Simulation summary

Task: estimate the r2SCAN on r2SCAN+rVV10 geometries result for a surface Ir atom (bonded to 9 Ir, and to Si of the adsorbate; 0.1 Å above the adsorbate-free surface's top heavy atom) beside reacted SiHCl3 (split into Cl2Si (on Ir), H (on Ir) and Cl (on Ir)) on bare Ir(111) (coverage 0.98 per nm²) (remark: other products may be lower).
Answer: ground-state Bader charge of Ir -0.55 e and Bader charge of Ir with the core hole (hole charge included) -0.65 e